First-principles data

We ran r2SCAN+D3(BJ) on tantalum incorporated on the niobium sublattice (Ta(Nb)) in palmierite-type Ba3Nb2O8 (1-in-4 replacement) and found that its energy of substitution is -0.47 eV.
When barium incorporated on the lanthanum sublattice (Ba(La)) (6-fold site) in rhombohedral La4Ti3O12 (R-3) (1-in-12 replacement) is calculated with HSE (remark: doubtful: a missing or small moment may come from starting with too little spin, or none), the energy of substitution is 5.10 eV.
We ran r2SCAN+SOC on aluminum incorporated on the tin sublattice (Al(Sn)) in tetragonal NiCuSn4 (P4/mmm) (1-in-16 replacement) (remark: doubtful: it includes the strain energy of another functional's geometry) and found that its energy of substitution is -0.42 eV.
When Mn substituting for Pb in PbSe2 (I4/mcm) (1 in 8) is calculated with HSE (remark: doubtful: it includes the strain energy of another functional's geometry), the energy of substitution is -0.16 eV.